First-principles data

## Zn-doped GaAs (F-43m, 8.1×10²⁰ cm⁻³, 3.7% of Ga sites substituted), neutral dopants in a periodic supercell, undoped r2SCAN lattice parameters
r2SCAN results
remark: the same calculation in HSE06 missed its lab check
change in m_opt with SOC relative to without SOC (undoped host, RBA, matched hole density): 23 %

## gas-phase dissociative ionization e⁻ + GaMe(OH)2 → Ga(OH)2⁺ + CH3 + 2 e⁻
CCSD(T)//ωB97X-D3(BJ) results
remark: not checked against measurements
thermodynamic threshold (T = 0 K): 11.06 eV

## Ru replacing Ti at the (131) twin boundary in C54-phase TiSi2, A = 0.73 nm² per solute, unit cell set with c > b > a
PBEsol results
remark: not checked against measurements
minimum segregation energy over all sites, relative to a substitutional site in bulk TiSi2 (negative if bound): -0.24 eV

## beta-trisilicon tetranitride, Cr_Si, charge -2, spin 2, about Cs symmetry, nucleus: Si with 4 N at 1.64 to 1.76 Å, 3.08 Å from the atom with the most spin, mean of 2 alike
DD-PBE0 on HSE06 geometries results
remark: the isotropic part lacks core polarization
²⁹Si Fermi contact term: -7.33 MHz
²⁹Si dipolar hyperfine coupling T (A∥ = a_iso + 2T): -0.51 MHz

## gas-phase reaction SiMe(OMe)3 → SiMe(OMe)2 + OMe
PBE0-D3(BJ) results
initial-state Si-O bond length for the ligand that is lost: 1.642 Å
summed Wiberg-Mayer bond order to the departing ligand: 0.75
relaxed force constant of the dissociating bond: 454 N/m
q_Bader(LG), reactant (LG = leaving group): -0.83 e
ΔE_elec for dissociation into unrelaxed fragments: 503 kJ/mol

## C2H5 adsorbed on Al-terminated γ-TiAl(110), surface cell area 1.37 nm²
RPBE//rev-vdW-DF2 results
remark: not checked against measurements; the surface itself rearranges; may be far too high, as forms that rebuild the surface were set aside
adlayer formation energy per adsorbate at 8.8/nm², with gaseous CH4 and H2 as reference states: 2.48 eV

## aqueous cleavage of the Si-Ge bond of Si(OSiH3)(GeH3)2-GeH3 (a cluster model of SiGe under its native oxide) by F⁻, associative attack at 1 molar etchant, with 3 more water molecules included explicitly
ωB97M-V/SMD//B3LYP-D4 results
remark: this method missed its lab check; no saddle was found, so a constrained structure stands in for it
ΔG‡(TS2) with respect to the separated reactants for Si–Ge bond scission at 25 °C: 44.1 kJ/mol

## alpha-aluminum(III) oxide, W_i, lowest formation energy configuration for each q
DD-r2SCAN results
remark: not checked against measurements
relaxation volume at charge +2, Fermi level at the top of the valence band: 20.5 Å³
V_rel (q = +2, E_F = CBM): 36.6 Å³